Computed values

Calculations on Cs2InYBr6 (Fm-3m) (lattice fixed to that of Cs2NaYBr6) with DFT (PBE) yield a lowest ω_opt(Γ) (< 0 if imaginary) of -41.69 cm⁻¹.